orthorhombic RhPt3Cu2Al3 in Pmm2; r2SCAN; density of states within about 0.2 eV of the Fermi level: 0.410 states/eV per atom
Re2MoTe6 in P-6m2; r²SCAN+rVV10; density of states within about 0.2 eV of the Fermi level: 0.597 states/eV per atom
orthorhombic Nb2WCo4Ag in Pmmm, +3% uniaxial strain parallel to [100]; r2SCAN; density of states within about 0.2 eV of the Fermi level: 0.841 states/eV per atom; energy relative to the unstrained cell: 5.833 meV/atom; uniaxial stress, positive in tension: 4.952 GPa
NiFe2Se4 in C2/m, -2.25% biaxial strain in the (001) plane; r²SCAN-L; density of states within about 0.2 eV of the Fermi level: 0.570 states/eV per atom; spin polarisation near the Fermi level: 8.77 %; largest spin moment on one atom: 2.429 μB
tetragonal LaFeGa5 in P4/mmm; PBEsol (remark: not the ground state; doubtful); density of states within about 0.2 eV of the Fermi level: 0.465 states/eV per atom
ZrTi2MoZn2 in Cmmm, +3% uniaxial strain along [001]; r2SCAN; density of states within about 0.2 eV of the Fermi level: 0.872 states/eV per atom; energy relative to the unstrained cell: 4.215 meV/atom; uniaxial stress, positive in tension: 2.442 GPa
Hf2Ge in I4/mcm; r²SCAN+SOC; density of states within about 0.2 eV of the Fermi level: 0.368 states/eV per atom
tetragonal V2B in I4/mcm, at a pressure of 20 GPa; HSE06; density of states within about 0.2 eV of the Fermi level: 0.369 states/eV per atom
hcp ruthenium, -0.8% isotropic strain within the (0001) plane; SCAN; density of states within about 0.2 eV of the Fermi level: 0.721 states/eV per atom; mean Fermi velocity: 7.412 10⁵ m/s; energy relative to the unstrained cell: 4.005 meV/atom; mean in-plane stress, positive in tension: -6.000 GPa
tetragonal Pd2Ni2GeTa in P4mm; r2SCAN; density of states within about 0.2 eV of the Fermi level: 0.371 states/eV per atom
tetragonal Sc2TiCu in P4/mmm; LDA; density of states within about 0.2 eV of the Fermi level: 1.176 states/eV per atom; mean Fermi velocity: 2.407 10⁵ m/s
hexagonal Zr3Co2Cu3 in P-62m; r2SCAN; density of states within about 0.2 eV of the Fermi level: 0.852 states/eV per atom
tetragonal Pb2FeMoO6 in P4/mmm; vdW-DF; density of states within about 0.2 eV of the Fermi level: 0.287 states/eV per atom; spin polarisation near the Fermi level: -57.77 %; largest spin moment on one atom: 3.517 μB
orthorhombic In4NSb3 in I222, at a pressure of 4 GPa; MS-PBEl (remark: doubtful: the k-mesh, or the interpolation on it, may be too coarse); density of states within about 0.2 eV of the Fermi level: 0.456 states/eV per atom
tetragonal PdCuSn4 in P4/mmm, +0.75% uniaxial strain parallel to [001]; HSE06; density of states within about 0.2 eV of the Fermi level: 0.331 states/eV per atom; energy relative to the unstrained cell: 0.350 meV/atom; uniaxial stress, positive in tension: 0.740 GPa
tetragonal NbZn2Co in P4/mmm; r2SCAN; density of states within about 0.2 eV of the Fermi level: 0.706 states/eV per atom; mean Fermi velocity: 4.305 10⁵ m/s; shear modulus (Hill average): 54.87 GPa; Young's modulus (Hill average): 148.3 GPa; elastic constant C11: 210.8 GPa; elastic constant C12: 186.6 GPa
orthorhombic Hf3NbC3N in Amm2, cell parameters taken from Hf3ZrC3N; PBEsol; density of states within about 0.2 eV of the Fermi level: 0.279 states/eV per atom
tetragonal PuOs2Ge2 in I4/mmm; rVV10+SOC; density of states within about 0.2 eV of the Fermi level: 1.302 states/eV per atom; largest spin moment on one atom: 4.636 μB; largest orbital moment on one atom, in size: 2.249 μB
tetragonal IrNi2Sn in P4/mmm; HSE06; density of states within about 0.2 eV of the Fermi level: 0.416 states/eV per atom; mean Fermi velocity: 5.214 10⁵ m/s
Ti2TaCu6 in P6/mmm, at 6 GPa; TPSS; density of states within about 0.2 eV of the Fermi level: 0.485 states/eV per atom
cubic ZrCu3S4 in P-43m, -1% isotropic strain within the (001) plane; TM; density of states within about 0.2 eV of the Fermi level: 1.019 states/eV per atom
CaLaFe4Ge4 in P4/mmm; MS-PBEl; density of states within about 0.2 eV of the Fermi level: 0.567 states/eV per atom; spin polarisation near the Fermi level: 10.30 %; largest spin moment on one atom: 2.493 μB
tetragonal CaPdGa2Ge in I4mm; r²SCAN+rVV10+SOC; density of states within about 0.2 eV of the Fermi level: 0.284 states/eV per atom
tetragonal TaW8 in I4/mmm; LDA; density of states within about 0.2 eV of the Fermi level: 0.422 states/eV per atom
tetragonal Y2Ni3ZnGe4 in P-4m2, at a pressure of 8 GPa; LDA; density of states within about 0.2 eV of the Fermi level: 0.346 states/eV per atom
Fe5Co2 in C2/m; PBEsol+SOC; density of states within about 0.2 eV of the Fermi level: 0.708 states/eV per atom; largest spin moment on one atom: 2.532 μB; largest orbital moment on one atom, in size: 0.076 μB
tetragonal Fe5Zn in P4/mmm; r2SCAN; density of states within about 0.2 eV of the Fermi level: 0.513 states/eV per atom; spin polarisation near the Fermi level: -41.91 %; largest spin moment on one atom: 2.733 μB
tetragonal WPd3 in P4/mmm; PBEsol; density of states within about 0.2 eV of the Fermi level: 0.777 states/eV per atom; mean Fermi velocity: 4.687 10⁵ m/s
orthorhombic TaWCo6 in Pmm2, -1% isotropic strain within the (001) plane; HSE06; density of states within about 0.2 eV of the Fermi level: 0.456 states/eV per atom; spin polarisation near the Fermi level: -31.26 %; largest spin moment on one atom: 1.490 μB
orthorhombic Mg2PtPd3 in Cmmm, +1.5% isotropic strain within the (001) plane; HSE06; density of states within about 0.2 eV of the Fermi level: 0.272 states/eV per atom; energy relative to the unstrained cell: 1.204 meV/atom; mean in-plane stress, positive in tension: 0.925 GPa
Au3Cu in Pmmn; LAK; density of states within about 0.2 eV of the Fermi level: 0.268 states/eV per atom
hexagonal Ni2AgCu2In in P-6m2; MS2; density of states within about 0.2 eV of the Fermi level: 0.535 states/eV per atom